Simulation summary

[BEEF-vdW on rescaled rev-vdW-DF2 geometries] H_Ni in the outermost plane of δ-Ni₂Si(100) (Ni termination), axes b < a < c, H sits at the side of the vacancy, whose formation is included (remark: the same calculation in rev-vdW-DF2 missed its lab check on pure metals; the clean slab may be magnetic): E_f(H_Ni) with μ_H = ½ E(H₂, g) and μ_Ni from ferromagnetic bulk Ni = 0.50 eV
[RPBE on r2SCAN geometries] B on Ru's site in amorphous Ru50Ti50, mean over sites (remark: not checked against measurements; a learned potential made the glass; the glass settled further at some sites): E_sub with μ_B and μ_Ru set to the bulk elements = 0.56 eV
[RPBE on rescaled rev-vdW-DF2 geometries] Zn substituting for one Cu atom at a depth of 5.4 Å in Cu(100) (remark: the same calculation in rev-vdW-DF2 missed its lab check on pure metals): formation energy of substitutional Zn on the Cu site (referenced to the elemental solids) = -0.23 eV
[rev-vdW-DF2] Pt_Ti defect 3.1 Å beneath the Si/Ti-terminated (210) surface of TiSi, axes b < c < a (remark: this method missed its lab check on pure metals): formation energy of substitutional Pt on the Ti site (referenced to the elemental solids) = 1.50 eV, segregation energy relative to the equivalent site 5.1 Å below the surface (negative if this site is favored) = -0.23 eV
[PBEsol on r2SCAN geometries] B on W's site in amorphous Ta40W35Si25, mean over sites (remark: not checked against measurements; a learned potential made the glass; only 2 sites gave a value): E_sub with μ_B and μ_W set to the bulk elements = 0.41 eV
[RPBE on rescaled rev-vdW-DF2 geometries] one Ni atom replacing an N atom in the topmost plane of the TiN(100) surface, Ni relaxes off the site (remark: the same calculation in rev-vdW-DF2 missed its lab check on pure metals): substitution energy (Ni taken from ferromagnetic solid Ni, N returned to gaseous NH3 minus 3/2 H2) = 2.03 eV, segregation energy relative to the equivalent site 4.3 Å below the surface (negative if this site is favored) = -1.87 eV
[r2SCAN+rVV10 on rescaled rev-vdW-DF2 geometries] Nb in place of one Mo atom 3.0 Å below the Mo(100) surface (remark: the same calculation in rev-vdW-DF2 missed its lab check on pure metals): formation energy of substitutional Nb on the Mo site (referenced to the elemental solids) = -0.40 eV, segregation energy relative to the equivalent site 4.6 Å below the surface (negative if this site is favored) = -0.18 eV
[rev-vdW-DF2] single In impurity on a subsurface Ni site 3.4 Å deep in ferromagnetic Ni(100) (remark: this method missed its lab check on pure metals): substitutional formation energy E_f (μ_In from gaseous InH₃ minus 3/2 H₂, μ_Ni from ferromagnetic solid Ni) = -1.83 eV, segregation energy relative to the equivalent site 5.2 Å below the surface (negative if this site is favored) = 0.01 eV
[rev-vdW-DF2] Cu_Ti defect 3.8 Å beneath the Si/Ti-terminated (0001) surface of Ti₅Si₃ (remark: this method missed its lab check on pure metals): formation energy of substitutional Cu on the Ti site (referenced to the elemental solids) = 1.43 eV
[PBEsol on r2SCAN geometries] Na_Pd in a-Pd₈₀Si₂₀, mean over sites (remark: not checked against measurements; a learned potential made the glass): E_sub with μ_Na and μ_Pd set to the bulk elements = 0.82 eV
[rev-vdW-DF2] Al in place of one Ta atom 0.6 Å below the N-terminated ε-TaN(10-11) surface (remark: this method missed its lab check on pure metals): formation energy of substitutional Al on the Ta site (referenced to the elemental solids) = 0.28 eV, segregation energy relative to the equivalent site 3.7 Å below the surface (negative if this site is favored) = -1.56 eV
[RPBE on rescaled rev-vdW-DF2 geometries] substitutional As on one Al site 2.9 Å below the Al-terminated NiAl(100) surface (remark: the same calculation in rev-vdW-DF2 missed its lab check on pure metals; the clean slab may be magnetic): E_form(As_Al) with respect to AsH₃(g) − 3/2 H₂(g) and solid Al = 1.35 eV
[r²SCAN] In_W in a-W₅₀Si₂₀N₃₀, mean over sites (remark: not checked against measurements; a learned potential made the glass; the glass settled further at some sites): E_sub with μ_In and μ_W set to the bulk elements = 1.97 eV
[BEEF-vdW on rescaled rev-vdW-DF2 geometries] single substitutional H impurity in the surface plane of W(100), H sits at the side of the vacancy, whose formation is included (remark: the same calculation in rev-vdW-DF2 missed its lab check on pure metals; metastable, as the impurity lies lower away from the site): E_f(H_W) with μ_H = ½ E(H₂, g) and μ_W from bulk W = 0.03 eV, segregation energy relative to the equivalent site 4.6 Å below the surface (negative if this site is favored) = -3.62 eV
[RPBE on rescaled rev-vdW-DF2 geometries] Sc_Mo in MoSi₂(101̄1) (hexagonal, Si termination, site depth 1.7 Å) (remark: the same calculation in rev-vdW-DF2 missed its lab check on pure metals): formation energy of substitutional Sc on the Mo site (referenced to the elemental solids) = -0.24 eV, segregation energy relative to the equivalent site 4.6 Å below the surface (negative if this site is favored) = -0.89 eV
[rev-vdW-DF2] substitutional Rh at the W site 5.1 Å below the Si-terminated (112) surface of tetragonal WSi₂ (remark: this method missed its lab check on pure metals): formation energy of substitutional Rh on the W site (referenced to the elemental solids) = 0.06 eV
[RPBE on rescaled rev-vdW-DF2 geometries] niobium substituting for a single rhodium atom 0.8 Å beneath the silicon-terminated (011) surface of RhSi in the MnP structure, axes b < a < c (remark: the same calculation in rev-vdW-DF2 missed its lab check on pure metals): formation energy of substitutional Nb on the Rh site (referenced to the elemental solids) = 2.03 eV, segregation energy relative to the equivalent site 3.3 Å below the surface (negative if this site is favored) = 0.39 eV
[PBEsol on r2SCAN geometries] Mg_Ti in a-Ru₅₀Ti₅₀, mean over sites (remark: not checked against measurements; a learned potential made the glass; only 1 site gave a value): E_sub with μ_Mg and μ_Ti set to the bulk elements = 1.23 eV
[r²SCAN] Be_Ti in a-TiN, mean over sites (remark: not checked against measurements; a learned potential made the glass): E_sub with μ_Be and μ_Ti set to the bulk elements = 1.69 eV
[rev-vdW-DF2] H substituting for one Ru atom at a depth of 4.6 Å in Ru(101̄0), H sits at the side of the vacancy, whose formation is included (remark: this method missed its lab check on pure metals): E_f(H_Ru) with μ_H = ½ E(H₂, g) and μ_Ru from bulk Ru = 2.56 eV
[BEEF-vdW on rescaled rev-vdW-DF2 geometries] substitutional Pd on one Si site 6.1 Å below the Si-terminated CoSi₂(111) surface (remark: the same calculation in rev-vdW-DF2 missed its lab check on pure metals; the thin clean slab is slightly more stable with its upper planes slid): formation energy of substitutional Pd on the Si site (referenced to the elemental solids) = 0.87 eV
[rev-vdW-DF2] S substituting for one Sc atom in the outermost atomic layer of Sc-terminated ScSi(010), axes c < a < b, S relaxes off the site (remark: this method missed its lab check on pure metals; metastable, as the impurity lies over 1 eV lower away from the site): formation energy of substitutional S on the Sc site relative to H₂S(g) − H₂(g) and Sc(s) = 1.00 eV, segregation energy relative to the equivalent site 4.8 Å below the surface (negative if this site is favored) = -1.19 eV
[rev-vdW-DF2] Sn on one top-plane Si site of the Si-terminated C49-TiSi₂(021) surface, axes a < c < b (remark: this method missed its lab check on pure metals; the real surface would probably be partly covered by its own adatoms): formation energy of substitutional Sn on the Si site (relative to bulk solid α-Sn and Si) = -0.30 eV, segregation energy relative to the equivalent site 5.4 Å below the surface (negative if this site is favored) = -1.79 eV
[RPBE on r2SCAN geometries] Ti_W in a-Ni₅₅W₄₅, mean over sites (remark: not checked against measurements; a learned potential made the glass; only 1 site gave a value): E_sub with μ_Ti and μ_W set to the bulk elements = -0.74 eV